hexagonal delafossite ScCuO2, F incorporated on the O sublattice
functional: r²SCAN with HSE06 band edges
remark: further charges may be stable
zero-phonon line (ZPL) for hole capture at q = -1: 2.43 eV
reorganization energy for hole capture by the q = -1 defect: 0.65 eV
mean phonon energy ħω for hole capture at q = -1: 53 meV
S (Huang–Rhys, lower bound) for h⁺ capture at q = -1: 12.4
classical NMP hole-capture barrier (initial charge state -1): 1.21 eV
Eem (radiative h⁺ capture, initial charge -1): 1.78 eV

Cd4TeSeS2 (space group I-42m), F incorporated on the S sublattice
functional: r²SCAN+rVV10 with HSE06 band edges
remark: further charges may be stable
charge-state transition level (-/+) referenced to the VBM: 1.49 eV
charge-state transition level (-/+) under the CBM: 0.10 eV

InCdAsS (space group R3m), neutral Cd vacancy, Cd-rich conditions
functional: r²SCAN+rVV10
formation energy: 2.93 eV

Zn0.633Mg0.367O (space group P63mc), substitutionally disordered alloy
functional: r2SCAN meta-GGA
mean nearest-neighbour Zn–O distance: 1.98 Å
mean nearest-neighbour Mg–O distance: 1.97 Å

Dy3AgGeS7 (space group P63), Ge on Dy's site
functional: HSE06 hybrid DFT
remark: further charges may be stable; 4f levels left out
acceptor ionization energy (-/0): 0.58 eV
charge-state transition level (-/0) under the CBM: 2.34 eV

Ge0.233Y0.767Te (space group Imm2), substitutionally disordered alloy
functional: r²SCAN+rVV10
remark: The cell didn't keep the structure that is given, since its atoms moved up to 2.2 Å from their sites and it was strained by 7%, so its values are those of a distorted form
E_f: -1.31 eV/atom

Ba2Sn0.111Zr0.889O4 (space group I4/mmm), substitutionally disordered alloy
functional: r2SCAN meta-GGA
mixing energy: -1.6 meV atom⁻¹
symmetric Margules parameter W: -0.117 eV per shared site
density: 6.08 g/cc
relative excess volume V^E/V_Vegard: 0.0 %

InZn2AgTe4 (space group I-42m), (001) surface plane, terminated by half a layer of Zn over 2 Te
functional: r²SCAN+rVV10
isotropic surface stress f (tensile positive): 0.0 N/m